First-principles data

crystal, symmetry, case, method, remark, result
Ag-Ni-In compound AgNi2In, "P6_3/mmc, #194", -, WC, "doubtful: the average over energy may be far from the value at the Fermi level itself, and can even change the other way", density of states within about 0.2 eV of the Fermi level 0.664 states/eV per atom
ordered Hg0.4Zn0.6Se0.8Te0.2, "R3m, #160", at 6 GPa, r²SCAN, without LO-TO splitting, highest zone-center phonon 260 cm⁻¹
CuF3, P6322, "-3% biaxial strain in the (10-10) plane, other dimensions held", BLYP+D3(BJ), without LO-TO splitting, highest zone-center phonon 525 cm⁻¹
Ag2CdZrO4 (silver cadmium zirconium oxide), "I-4, #82", -, MACE-MPA-0 (machine-learned potential), -, volume 17.3 Å³ per atom